Computed values

compound; symmetry; theory; remark; configurational energy (I-4 ordering taken as zero) [meV per atom]
CdHgZn2S4; Aem2; PBEsol+D3(BJ); doubtful: it includes the strain energy of another functional's geometry; 4.311
Ag2CuAsSe4; Fmm2; PET-MAD-S 1.6 (machine-learned potential); -; 34.62